Computed values

* Ca2Ga(CN2)2N (#11): DFT-r2SCAN formation energy -0.88 eV per atom
* Sr3RhO5 (#62): DFT-r2SCAN formation energy -2.26 eV per atom
* NiSc3O6 (#2): DFT-HSE06 formation energy -3.04 eV per atom
* LuNiO2 (C2/m): r2SCAN+U formation energy -2.46 eV per atom
* ZrZnBi2 (#139): r2SCAN+rVV10 formation energy -0.19 eV per atom
* Mg2ZrB4O10 (Pc): DFT-r2SCAN formation energy -2.91 eV per atom
* BaPdSn (#14): DFT-r2SCAN formation energy -0.83 eV per atom
* V12O29 (P1): DFT-r2SCAN formation energy -2.48 eV per atom